Simulation summary

formula & system & theory & remark & q(E$_F$ = E$_{VBM}$), Ge [e] & stable charge state with the Fermi level at the conduction band minimum of Ge [e] \\
\hline
regular Ge-Ge bond plus N near the GeO$_2$-on-Ge(001) interface & 1.1 Å on the germanium side of interface no. 1 & HISS & one site in one model; shallow levels aren't counted; the defect moves or rebonds away from this site; a nearby site is lower; a lower state of another sort isn't counted; includes a wider rearrangement of the stack & 1 & -1 \\